DFT results

Compound & Symmetry & System & Functional & Remark & Substitution energy [eV] \\
\hline
Mg3Zn2 & C2/m & Cd substituting for Zn, 1 in 12 & TM & doubtful: it includes the strain energy of another functional's geometry & 0.1 \\
Ca3Ag2Zn & C2/m & Li substituting for Ag, 1 in 8 & hybrid DFT (HSE06) & - & 0.5 \\
Mn2ZnC & R-3m & Ge substituting for C, 1 in 7 & DFT (PBEsol) & - & 2.9 \\
Ag2HgSnSe2Te2 & Fmm2, orthorhombic & Bi_Hg center, 1 in 4 & DFT-LDA & doubtful: it includes the strain energy of another functional's geometry & 0.6 \\
B2 IrAl & Pm-3m & Ga substituting for Ir, 1 in 16 & r²SCAN+rVV10 & - & 2.8 \\
epsilon-InSe & - & Sr_In center (site 2 of 2), 1 in 16 & r²SCAN+rVV10 & - & -0.5 \\
La6Ir2CoAu & R3, rhombohedral & Ag_Ir center (next to 1 Au and 6 La), 1 in 6 & DFT-LDA & doubtful: it includes the strain energy of another functional's geometry & 1.4 \\
LaAuPb & Cmc21, orthorhombic & Y_La center, 1 in 8 & PET-OMat-S (machine-learned potential) & - & 0.3 \\
Ir2ZnGa & Fm-3m, cubic & Sn_Ga center, 1 in 8 & PET-OMat-S (machine-learned potential) & - & 0.7 \\
PdGeS2Se & C2/m, monoclinic & P_S center (2-fold site), 1 in 12 & DFT-LDA & doubtful: it includes the strain energy of another functional's geometry & 1.7 \\
Mg15Y & P-6m2, hexagonal & Pb_Mg center (site 1 of 5), 1 in 45 & hybrid DFT (HSE06) & - & -0.2 \\
Zr2Rh2Ag & P4/mbm, tetragonal & Hf_Zr center, 1 in 12 & r²SCAN+SOC & doubtful: it includes the strain energy of another functional's geometry & 0.0 \\
L12 Au3Cu & - & Ni_Au center, 1 in 24 & DFT (PBEsol) & - & 0.1 \\
SnGe3SeTe3 & Cm & Bi substituting for Ge (site 3 of 3), 1 in 18 & r²SCAN+SOC & doubtful: it includes the strain energy of another functional's geometry & 0.3 \\
Pd2Ge & P31m, trigonal & As_Pd center (11-fold site), 1 in 18 & DFT (r2SCAN) & - & 1.9 \\
L12 Ni3Ge & Pm-3m & Pt substituting for Ge, 1 in 8 & hybrid DFT (HSE06) & - & 2.2 \\
ZrNi6Al & P4/mmm & Cu substituting for Ni (next to 4 Al and 8 Ni), 1 in 24 & DFT (PBEsol) & - & 0.1 \\
Co3NiSi2 & Pmn21, orthorhombic & Ir_Co center (site 2 of 3), 1 in 12 & DFT (PBEsol) & - & 0.1 \\
Ta4SnC2As & P-6m2, hexagonal & Zr_Ta center (site 1 of 2), 1 in 16 & r²SCAN+SOC & - & -1.0 \\
Cr3Si-type Mo3Si & - & Pb_Si center, 1 in 8 & DFT (PBEsol) & - & 3.4 \\
Ru3AuAl4 & Pmmm, orthorhombic & Ge_Al center (next to 6 Al and 8 Ru), 1 in 16 & rVV10 & doubtful: it includes the strain energy of another functional's geometry & 1.3 \\
ordered Mg0.75Zn0.25O & P-43m, cubic & Cl_O center, 1 in 16 & MACE-MPA-0 (machine-learned potential) & - & 2.8 \\
L12 Fe3Ga & - & Ag_Ga center, 1 in 8 & DFT (PBEsol) & - & 2.1 \\
CsPbCO3F & P-6m2, hexagonal & Ge_C center, 1 in 6 & DFT (r2SCAN) & doubtful: the cell's symmetry or starting geometry may have kept it from a lower structure & 1.9 \\